Within HSE06-D3(BJ)//r²SCAN+rVV10, the etch step (*O)SiF3 + CH3F(g) → *OCH3 + SiF4(g) (CH3F breaking the last Si-O back bond; once the site has reacted with 1 HF) on geminal-silanol-terminated α-quartz SiO2(0001) (9.7 OH nm⁻²) (1.44 nm² supercell) is found to have a calculated energy gap Eg of the thin slab with its surface states prior to the reaction of 7.45 eV, an E_HOMO − E_vac of the slab before reaction of -9.12 eV and a position of the slab's lowest empty level prior to reaction, with the vacuum level set to zero of -1.67 eV.